DFT results

AgIn₂SbTe₂ (space group Cmc2₁), (100) surface, slab thickness = 13.7 Å; GGA-PBEsol; E_surf: 0.2 J/m2
Pb₄Se₃Te (space group P4/mmm), (110) surface, slab thickness = 9.3 Å; HSE; E_surf: 0.2 J/m2
Ca₂RhGeSn (space group C2/m), (010) surface, slab thickness = 8.8 Å; HSE (remark: doubtful: it includes the strain energy of another functional's geometry); E_surf: 1.0 J/m2
Y₂HfGa₂ (space group P4/mbm), (100) surface, slab thickness = 14.5 Å; HSE (remark: doubtful: it includes the strain energy of another functional's geometry); E_surf: 1.8 J/m2
CoCu₅Sn₆ (space group R3̄), (112̄0) surface, slab thickness = 10.6 Å; GGA-PBEsol; E_surf: 1.1 J/m2
Ba₄SbTe₂Br (space group I4/mmm), (100) surface, slab thickness = 10.3 Å; GGA-PBEsol; E_surf: 0.3 J/m2
TiCo3Al2 (space group Cmmm), (010) surface, 12.2 Å film; r²SCAN; E_surf: 2.4 J/m2
MgGa₂ (space group I4/mmm), (110) surface, slab thickness = 6.4 Å; r²SCAN+SOC; E_surf: 0.6 J/m2
InGaNSb (space group Pmn2₁), (100) surface, slab thickness = 11.5 Å; r²SCAN+SOC; E_surf: 0.2 J/m2
SrIrCoB₂ (space group I4̄m2), (100) surface, slab thickness = 7.5 Å; r²SCAN; E_surf: 2.0 J/m2
MgHfAs2 (space group R3m), (11-20) surface, 9.5 Å film; GGA-PBEsol; E_surf: 1.1 J/m2
La₂Pd₂Sn (space group P4/mbm), (101) surface, slab thickness = 12.2 Å; r²SCAN+SOC (remark: doubtful: it includes the strain energy of another functional's geometry); E_surf: 1.1 J/m2
CaHOF (space group Pmn2₁), (100) surface, slab thickness = 5.3 Å; HSE; E_surf: 0.8 J/m2
YTlSSe (space group P6₃mc), (112̄0) surface, slab thickness = 10.1 Å; HSE; E_surf: 0.6 J/m2
Zr₃TaSi₂ (space group Fmm2), (110) surface, slab thickness = 11.3 Å; HSE (remark: doubtful: it includes the strain energy of another functional's geometry); E_surf: 2.4 J/m2
MoRh4Pt4 (space group I4/mmm), (110) surface, 11.5 Å film; HSE (remark: doubtful: it includes the strain energy of another functional's geometry); E_surf: 2.2 J/m2